orthorhombic MgMnSb (Pnma) by r2SCAN -> n(Mn 3d) per atom summed over filled states 5.7, E$_F$-referenced center of mass of the occupied Mn 3d partial DOS -3.21 eV, n(Sb 5s) per atom summed over filled states 1.7, E$_F$-referenced center of mass of the occupied Sb 5s partial DOS -10.45 eV, n(Sb 5p) per atom summed over filled states 4.6, E$_F$-referenced center of mass of the occupied Sb 5p partial DOS -3.70 eV
tetragonal Hf$_4$Ni$_{15}$Ga (P4/mmm) by r2SCAN -> n(Hf 5d) per atom summed over filled states 3.3, E$_F$-referenced center of mass of the occupied Hf 5d partial DOS -3.37 eV, n(Ni 3d) per atom summed over filled states 8.9, E$_F$-referenced center of mass of the occupied Ni 3d partial DOS -2.10 eV, n(Ga 4s) per atom summed over filled states 1.3, E$_F$-referenced center of mass of the occupied Ga 4s partial DOS -7.44 eV
orthorhombic La$_3$SbSe$_2$ (Immm) by r2SCAN+rVV10 -> n(La 5d) per atom summed over filled states 2.1, n(La 4f) per atom summed over filled states 0.2, E$_F$-referenced center of mass of the occupied La 4f partial DOS -2.18 eV, n(Sb 5s) per atom summed over filled states 1.4, E$_F$-referenced center of mass of the occupied Sb 5s partial DOS -9.41 eV, n(Sb 5p) per atom summed over filled states 3.6
triclinic Ba$_2$(Se$_2$O$_5$)(SeO$_3$) (P$\bar{1}$) by r2SCAN -> n(Ba 5p) per atom summed over filled states 5.9, centroid of the occupied Ba 5p PDOS (E$_{VBM}$ = 0) -10.35 eV, n(Se 4p) per atom summed over filled states 2.2, centroid of the occupied Se 4p PDOS (E$_{VBM}$ = 0) -4.54 eV, n(O 2p) per atom summed over filled states 5.0, centroid of the occupied O 2p PDOS (E$_{VBM}$ = 0) -2.34 eV
Ni2Mn3Fe(PO4)6 (P1) by r2SCAN+U -> n(Ni 3d) per atom summed over filled states 8.2, centroid of the occupied Ni 3d PDOS (E$_{VBM}$ = 0) -3.63 eV, n(Mn 3d) per atom summed over filled states 4.8, centroid of the occupied Mn 3d PDOS (E$_{VBM}$ = 0) -4.76 eV, n(Fe 3d) per atom summed over filled states 5.6, centroid of the occupied Fe 3d PDOS (E$_{VBM}$ = 0) -6.44 eV
tetragonal Sc$_2$Ga$_2$Sn (P4/mbm) by r2SCAN -> n(Sc 3d) per atom summed over filled states 1.9, E$_F$-referenced center of mass of the occupied Sc 3d partial DOS -1.83 eV, n(Ga 4s) per atom summed over filled states 1.1, E$_F$-referenced center of mass of the occupied Ga 4s partial DOS -7.06 eV, n(Ga 4p) per atom summed over filled states 2.5, E$_F$-referenced center of mass of the occupied Ga 4p partial DOS -3.19 eV
triclinic C$_{20}$H$_{15}$NO (P$\bar{1}$) by r2SCAN+rVV10 -> n(N 2p) per atom summed over filled states 2.6, centroid of the occupied N 2p PDOS (E$_{VBM}$ = 0) -6.77 eV
monoclinic LaAg$_2$SnSe$_4$ (P2/m) by r2SCAN+rVV10 -> n(Ag 4d) per atom summed over filled states 9.8, E$_F$-referenced center of mass of the occupied Ag 4d partial DOS -3.65 eV, n(La 5d) per atom summed over filled states 1.8, n(La 4f) per atom summed over filled states 0.2, E$_F$-referenced center of mass of the occupied La 4f partial DOS -1.56 eV, n(Sn 5s) per atom summed over filled states 1.7
Sc2MnRu3 (P63/mmc) by r2SCAN -> n(Sc 3d) per atom summed over filled states 1.8, E$_F$-referenced center of mass of the occupied Sc 3d partial DOS -2.08 eV, n(Mn 3d) per atom summed over filled states 5.6, E$_F$-referenced center of mass of the occupied Mn 3d partial DOS -2.78 eV, n(Ru 4d) per atom summed over filled states 7.4, E$_F$-referenced center of mass of the occupied Ru 4d partial DOS -2.76 eV
monoclinic C$_{20}$H$_{10}$Br$_2$N$_2$ (C2/c) by r2SCAN+rVV10 -> n(C 2p) per atom summed over filled states 2.7, centroid of the occupied C 2p PDOS (E$_{VBM}$ = 0) -5.02 eV, n(H 1s) per atom summed over filled states 0.7, centroid of the occupied H 1s PDOS (E$_{VBM}$ = 0) -5.91 eV, n(N 2p) per atom summed over filled states 3.5, centroid of the occupied N 2p PDOS (E$_{VBM}$ = 0) -3.94 eV
ZnGa2SeS3 (P1) by r2SCAN -> n(Zn 3d) per atom summed over filled states 10, centroid of the occupied Zn 3d PDOS (E$_{VBM}$ = 0) -6.17 eV, n(Ga 4s) per atom summed over filled states 1.0, centroid of the occupied Ga 4s PDOS (E$_{VBM}$ = 0) -7.41 eV, n(Ga 4p) per atom summed over filled states 1.7, n(Se 4p) per atom summed over filled states 4.6
In7SnBi2 (P-1) by r2SCAN+rVV10 -> n(Sn 5p) per atom summed over filled states 2.3, E$_F$-referenced center of mass of the occupied Sn 5p partial DOS -2.94 eV, n(Bi 6s) per atom summed over filled states 1.8, E$_F$-referenced center of mass of the occupied Bi 6s partial DOS -10.76 eV, n(Bi 6p) per atom summed over filled states 3.1, E$_F$-referenced center of mass of the occupied Bi 6p partial DOS -2.79 eV
tetragonal Hg4 S2 Se1 Te1 (I4̄2m) by r2SCAN+rVV10 -> n(Hg 5d) per atom summed over filled states 10, E$_F$-referenced center of mass of the occupied Hg 5d partial DOS -6.76 eV, n(Te 5s) per atom summed over filled states 1.9, E$_F$-referenced center of mass of the occupied Te 5s partial DOS -11.18 eV, n(Te 5p) per atom summed over filled states 4.8, E$_F$-referenced center of mass of the occupied Te 5p partial DOS -2.26 eV
tetragonal YPt$_2$ZnGa (I$\bar{4}$m2) by r2SCAN -> n(Y 4d) per atom summed over filled states 1.9, E$_F$-referenced center of mass of the occupied Y 4d partial DOS -3.03 eV, n(Pt 5d) per atom summed over filled states 9.1, E$_F$-referenced center of mass of the occupied Pt 5d partial DOS -3.64 eV, n(Zn 3d) per atom summed over filled states 10, E$_F$-referenced center of mass of the occupied Zn 3d partial DOS -7.52 eV
tetragonal Sc$_4$Ru$_3$Rh (I4/mmm) by r2SCAN -> n(Sc 3d) per atom summed over filled states 1.8, E$_F$-referenced center of mass of the occupied Sc 3d partial DOS -1.93 eV, n(Ru 4d) per atom summed over filled states 7.6, E$_F$-referenced center of mass of the occupied Ru 4d partial DOS -1.69 eV, n(Rh 4d) per atom summed over filled states 8.4, E$_F$-referenced center of mass of the occupied Rh 4d partial DOS -2.44 eV
Na5InSe4 (P21/m) by r2SCAN+rVV10 -> n(In 5s) per atom summed over filled states 1.0, centroid of the occupied In 5s PDOS (E$_{VBM}$ = 0) -5.47 eV, n(In 5p) per atom summed over filled states 1.7, n(Se 4p) per atom summed over filled states 5.1, centroid of the occupied Se 4p PDOS (E$_{VBM}$ = 0) -1.23 eV